Formula; Symmetry; Functional; Remark; Relative total energy (P-3m1 phase taken as zero) [meV per atom]
GeP; P-6m2, hexagonal; HSE06+D3(BJ); doubtful: it includes the strain energy of another functional's geometry; 298.6
La2O3; R-3; DFT-PBEsol; -; 99.37